DFT results

crystal; symmetry; system; theory; result
Y₂ScGaC; P4/mmm; -; DFT-HSE06; density of electronic states g(E) within roughly 0.4 eV on either side of the Fermi level 0.170 states/eV per atom
HfZrTiAlN; Amm2; 1 + 1 superlattice; r2SCAN+SOC; density of electronic states g(E) within roughly 0.4 eV on either side of the Fermi level 0.515 states/eV per atom
CdPbZr6; P4/mmm; 1 + 1 superlattice; DFT-r2SCAN; density of electronic states g(E) within roughly 0.4 eV on either side of the Fermi level 0.904 states/eV per atom
InAlSb₂; P6₃mc; -; DFT-r2SCAN; density of electronic states g(E) within roughly 0.4 eV on either side of the Fermi level 0.298 states/eV per atom
CaFeRuNi₃; P6/mmm; 1 + 1 superlattice; DFT-PBEsol; "density of electronic states g(E) within roughly 0.4 eV on either side of the Fermi level 1.137 states/eV per atom; degree of spin polarisation around E_F -37.71 %; maximum site-projected spin moment 2.673 Bohr magnetons"
Ir₂Rh₄Al₃Ga₃; Pmmm; 1 + 1 superlattice; r2SCAN-L; density of electronic states g(E) within roughly 0.4 eV on either side of the Fermi level 0.368 states/eV per atom
Y₄Ru₂Zn₂BC; P4/mmm; 1 + 1 superlattice; HISS; density of electronic states g(E) within roughly 0.4 eV on either side of the Fermi level 0.369 states/eV per atom
TaNb₅; P-3m1; -; DFT-r2SCAN; density of electronic states g(E) within roughly 0.4 eV on either side of the Fermi level 1.347 states/eV per atom
W₂IrCo; P4/mmm; -; r2SCAN+rVV10; density of electronic states g(E) within roughly 0.4 eV on either side of the Fermi level 0.531 states/eV per atom
ZrPdPtSi₂; I-4m2; -; DFT (LDA); density of electronic states g(E) within roughly 0.4 eV on either side of the Fermi level 0.533 states/eV per atom
Hf₃Nb₃Sn₂; R32; 1 + 1 superlattice; DFT-r2SCAN; density of electronic states g(E) within roughly 0.4 eV on either side of the Fermi level 1.181 states/eV per atom
CoFe3PdNi; Pm; -; DFT-PBEsol; "density of electronic states g(E) within roughly 0.4 eV on either side of the Fermi level 0.950 states/eV per atom; degree of spin polarisation around E_F -38.14 %; maximum site-projected spin moment 2.728 Bohr magnetons"
Nb₃S; Pm-3n; -; LDA (VWN); density of electronic states g(E) within roughly 0.4 eV on either side of the Fermi level 0.569 states/eV per atom
MgCdY₆Al₄; P4/mmm; 1 + 1 superlattice; DFT-PBEsol; "density of electronic states g(E) within roughly 0.4 eV on either side of the Fermi level 0.585 states/eV per atom; polycrystalline shear modulus in the Voigt-Reuss-Hill approximation 33.09 GPa; VRH Young's modulus 84.29 GPa; elastic tensor component C11 81.24 GPa; elastic tensor component C12 49.85 GPa; elastic tensor component C13 55.19 GPa"
PtTe; P63/mmc; -; SCAN; density of electronic states g(E) within roughly 0.4 eV on either side of the Fermi level 0.515 states/eV per atom
NbPd₂; Immm; -; MS-PBEl; density of electronic states g(E) within roughly 0.4 eV on either side of the Fermi level 0.619 states/eV per atom
TaNb₂WGa₂; P4mm; 2 + 2 superlattice; r2SCAN+rVV10; density of electronic states g(E) within roughly 0.4 eV on either side of the Fermi level 0.617 states/eV per atom
Ta₂RhCu₅; Amm2; -; DFT-r2SCAN; density of electronic states g(E) within roughly 0.4 eV on either side of the Fermi level 0.685 states/eV per atom
Nb2NiPt; Pmm2; 3 + 3 superlattice; DFT-PBEsol; density of electronic states g(E) within roughly 0.4 eV on either side of the Fermi level 0.897 states/eV per atom
NiAs-type IrSn; -; -; WC; density of electronic states g(E) within roughly 0.4 eV on either side of the Fermi level 0.443 states/eV per atom
Zr2Ti2IrCu; P4/mmm; 1 + 1 superlattice; DFT-r2SCAN; density of electronic states g(E) within roughly 0.4 eV on either side of the Fermi level 0.621 states/eV per atom
Cs₂MoBr₆; P-3m1; -; DFT-r2SCAN; "density of electronic states g(E) within roughly 0.4 eV on either side of the Fermi level 0.341 states/eV per atom; degree of spin polarisation around E_F 99.88 %; maximum site-projected spin moment 1.766 Bohr magnetons"
Ti₄MoCo₃; P4/mmm; -; MS-B86bl; density of electronic states g(E) within roughly 0.4 eV on either side of the Fermi level 0.947 states/eV per atom
SrIr₂B₂; Fddd; -; OFR2; density of electronic states g(E) within roughly 0.4 eV on either side of the Fermi level 0.193 states/eV per atom